Calculated properties

(112̄0) trigonal Al1 As1 In2 Sb2 surface [No. 156], film thickness 4.5 Å
functional: DFT-PBE
ionization energy: 5.03 eV

2H-MoTe₂ [No. 194], atomically thin sheet, 1L nanosheet
functional: rev-vdW-DF2
ionization energy: 5.09 eV
experiment: MoTe2 (P63/mmc): ionisation energy 4.9 eV ((0001) face, photoemission)

ordered Sb₂Te₀.₇₅S₂.₂₅, atomically thin sheet
functional: PBE0@PBE
remark: doubtful
ionization energy: 6.03 eV

ZrO2 [P42/nmc], (100) surface, 5.4 Å film
functional: DFT-PBE
ionization energy: 4.71 eV

ordered GaTe₀.₅Se₀.₅, atomically thin sheet
functional: DFT-PBE
remark: doubtful
ionization energy: 5.45 eV

Ga3P2As [Imm2], (010) surface, 17.5 Å film
functional: DFT (r2SCAN)
ionization energy: 5.33 eV

Ta2O5 [Pmmn], (010) surface, 19.7 Å film
functional: DFT (LDA)
ionization energy: 5.81 eV

(100) orthorhombic Al1 As3 Ga2 surface [No. 44], film thickness 8.0 Å
functional: DFT (r2SCAN)
ionization energy: 5.37 eV